RPBE//r²SCAN+rVV10 run on Ge(100)-(2×1)-H with singly H-terminated dimer atoms, reaction Ge-H* + Ti(OiPr)4 → Ge-OiPr* + TiH(OiPr)3 (ligand's swap with surface hydrogen), 1.28 nm² cell (remark: not checked against measurements) finished: overall energy barrier including desorption (largest rise from any state to a later one) = 2.40 eV
r²SCAN+rVV10 run on HfF4(100) facet, ligand transfer F* + BCl3 → Cl* + BFCl2, which hands Cl to a top Hf atom (originally bonded to 6 F; already with 1 Cl in place of as many F), 1.52 nm² cell (remark: this method missed its lab check on barriers; a more strongly bound state lies off this path; no saddle was found) finished: overall barrier including desorption (largest rise from any state to a later one) = 0.55 eV
rev-vdW-DF2 run on inward P diffusion step at the Ti5Si3(0001) surface terminated by Si and Ti, 2.1 P atoms/nm², from its most stable site on the surface to that up to 2.15 Å deep (remark: not checked against measurements) finished: overall electronic energy barrier (w/o ZPVE) = 2.23 eV, zero-point vibrational energy (ZPVE) correction to the barrier height = 0 eV, frequency factor at 300 °C = 3e+12 s⁻¹
r²SCAN+rVV10 run on α-AlF3(01-12) + 1 AlF3, ligand transfer F* + Ga(NMe2)3 → NMe2* + GaF(NMe2)2, which hands NMe2 to the added Al atom (originally bonded to 5 F), 1.92 nm² cell (remark: this method missed its lab check on barriers; a higher saddle may lie on the way; the product has a lower form; the saddle may be that of another motion) finished: overall barrier including desorption (largest rise from any state to a later one) = 3.07 eV
r²SCAN+rVV10 on rescaled rev-vdW-DF2 geometries run on H out-diffusion at the Rh(100) surface, the most weakly bound atom of an adsorbed layer of 10.4 H atoms/nm² (6 per cell), with the others left on the surface, from its most stable site 2.15 to 4.3 Å deep to that up to 2.15 Å deep (remark: not checked against measurements; the saddle leads to a state with another adatom moved) finished: overall electronic energy barrier (w/o ZPVE) = 0.45 eV
RPBE on rescaled rev-vdW-DF2 geometries run on near-surface N migration away from the bulk at stepped Ir(211), the most weakly bound atom of an adsorbed layer of 9.6 N atoms/nm² (7 per cell), with the others left on the surface, from its most stable site 2.15 to 4.3 Å deep to that up to 2.15 Å deep (remark: not checked against measurements) finished: overall electronic energy barrier (w/o ZPVE) = 1.32 eV
RPBE on rescaled rev-vdW-DF2 geometries run on near-surface H migration away from the bulk at stepped Ru(10-15), the most weakly bound atom of an adsorbed layer of 9.9 H atoms/nm² (10 per cell), with the others left on the surface, from its most stable site up to 2.15 Å deep to that on the surface (remark: not checked against measurements) finished: overall electronic energy barrier (w/o ZPVE) = 0.33 eV
r²SCAN+rVV10 on rescaled rev-vdW-DF2 geometries run on diffusion of subsurface O toward the Al/Ir-terminated IrAl(110) surface, the most weakly bound atom of an adsorbed layer of 5.9 O atoms/nm² (3 per cell), with the others left on the surface, from its most stable site 2.15 to 4.3 Å deep to that up to 2.15 Å deep (remark: not checked against measurements; a whole plane shifted sideways, so it may depend on the slab's size; the saddle leads to a state with another adatom moved) finished: overall electronic energy barrier (w/o ZPVE) = 0.64 eV
HSE06-D3(BJ)//r²SCAN+rVV10 run on otherwise H-saturated 4H-SiC(0001), reaction H(g) + SiH3* → SiH2* + H2(g) (abstraction by a radical) at a surface Si atom, a neighbouring Si bears H, 0.98 nm² cell (remark: r2SCAN+rVV10 missed its lab check on barriers; no saddle was found) finished: overall energy barrier including desorption (largest rise from any state to a later one) = 0.06 eV
rev-vdW-DF2//r²SCAN+rVV10 run on F-terminated α-Al2O3(0001) (10.2 F/nm²), ligand transfer F* + Zn(C2H5)2 → C2H5* + ZnF(C2H5), which hands C2H5 to a top Al atom (originally bonded to 2 O and 2 F), 1.37 nm² cell (remark: r2SCAN+rVV10 missed its lab check on barriers; a more strongly bound state lies off this path; the starting site has a lower form) finished: overall barrier including desorption (largest rise from any state to a later one) = 0.91 eV
rev-vdW-DF2 run on inward diffusion of Cl at the Al-terminated θ-CuAl2(001) surface, 1.4 Cl atoms/nm², from its most stable site up to 2.15 Å deep to that 2.15 to 5 Å deep (remark: not checked against measurements) finished: overall electronic energy barrier (w/o ZPVE) = 0.65 eV, zero-point vibrational energy (ZPVE) correction to the barrier height = -0.01 eV, frequency factor at 300 °C = 3.9e+12 s⁻¹
RPBE//r²SCAN+rVV10 run on ZrF4(100) in the β phase, ligand transfer F* + CH3COOH → CH3COO* + HF, which hands CH3COO to a top Zr atom (originally bonded to 6 F), 1.54 nm² cell (remark: r2SCAN+rVV10 missed its lab check on barriers; a lower path may exist; the product has a lower form) finished: overall barrier including desorption (largest rise from any state to a later one) = 1.76 eV